r2SCAN gives IrPd3 (I4/mmm, tetragonal) an a-axis lattice constant of 3.906 angstrom and a lattice parameter c of 7.672 angstrom. r2SCAN predicts that Pb_Al (site 2 of 3) in TiCu6Al6 (C2/m, monoclinic) (1 in 12) has an a-axis lattice constant of 9.874 angstrom, a b of 8.489 angstrom, a lattice parameter c of 5.043 angstrom, a ⟨d⟩ from the doped site to its 14 NNs of 2.912 angstrom and a relative variation of the volume per atom of 3.265 %. r2SCAN gives Ir_Ru in RuAgCuO4 (Imma, orthorhombic) (1 in 4) an a-axis lattice constant of 5.613 angstrom, a b of 6.094 angstrom, a lattice parameter c of 9.953 angstrom, a ⟨d⟩ from the doped site to its 6 NNs of 1.981 angstrom and a relative variation of the volume per atom of 0.477 %. r2SCAN predicts that Cd_Ga (site 1 of 4) in InGa4NAs4 (R3m, rhombohedral) (1 in 16) has an a-axis lattice constant of 3.919 angstrom, a lattice parameter c of 48.31 angstrom, a ⟨d⟩ from the doped site to its 4 NNs of 2.551 angstrom and a relative variation of the volume per atom of 1.025 %.